Computed values

Within r2SCAN meta-GGA, Ca2Rh2AsP (Pmc21) is found to have an elastic stiffness constant C44 of 32.7 GPa, an elastic stiffness constant C55 of 34.7 GPa and an elastic stiffness constant C66 of 29.2 GPa.